With HSE, we obtain for vanadium substituting for copper in CuAu-ordered CuInS2 in P-4m2, No. 115 (remark: further charges may be stable) a (2+/+) CTL above the VBM of 0.23 eV and a (2+/+) CTL below the CBM of 1.00 eV.
With HSE, we obtain for an antimony vacancy (VSb) in AsGa4Sb3 in I-42m, No. 121 (Wyck. 4d, x/a = 0, y/b = 0.5, z/c = 0.25) a (+/−) CTL above the VBM of 0.37 eV and a (+/−) CTL below the CBM of 0.50 eV.
Calculations on chromium substituting for zirconium (CrZr) in a-O66.67Zr33.33 (mean value for the sites sampled) with HSE (remark: this method failed its lab check; a learned potential made the glass) yield a (0/−) CTL above the VBM of 1.83 eV, a (0/−) CTL below the CBM of 3.38 eV, a (−/2−) CTL above the VBM of 3.82 eV and a (−/2−) CTL below the CBM of 1.39 eV.
Calculations on scandium substituting for magnesium (ScMg) in wurtzite-derived Mg2N3P with r²SCAN with HSE06 band edges yield a (+/0) CTL above the VBM of 4.00 eV, a (+/0) CTL below the CBM of 1.06 eV, a (0/−) CTL above the VBM of 4.37 eV, a (0/−) CTL below the CBM of 0.70 eV, a (−/2−) CTL above the VBM of 4.88 eV and a (−/2−) CTL below the CBM of 0.18 eV.
Calculations on fluorine substituting for selenium (FSe) in O2Sb2Se3Sr2 in C2/m, No. 12 (lattice site 4i, frac. coords [0.37, 0, 0.3]) with HSE (remark: By its imaginary polar vibration the perfect crystal would distort at 0 K, and these numbers are for the undistorted form) yield a (+/−) CTL above the VBM of 0.59 eV and a (+/−) CTL below the CBM of 0.58 eV.
With r²SCAN with HSE06 band edges, we obtain for an interstitial hydrogen atom (H_{i}) in MnP4 in Cc, No. 9 a (0/−) CTL above the VBM of 1.31 eV and a (0/−) CTL below the CBM of 0.41 eV.
Calculations on N on Si's site in Os2Si3 in Pbcn (site 8d at 0.13 0.4 0.4) with DD-RSH-CAM (remark: further charges may be stable) yield a (+/0) CTL above the VBM of 0.43 eV, a (+/0) CTL below the CBM of 0.74 eV, a (0/3−) CTL above the VBM of 0.67 eV and a (0/3−) CTL below the CBM of 0.50 eV.
Calculations on chromium substituting for indium (CrIn) in AlAs4In3 in P-43m, No. 215 with HSE yield a (+/0) CTL above the VBM of 0.09 eV, a (+/0) CTL below the CBM of 0.95 eV, a (0/−) CTL above the VBM of 0.49 eV and a (0/−) CTL below the CBM of 0.54 eV.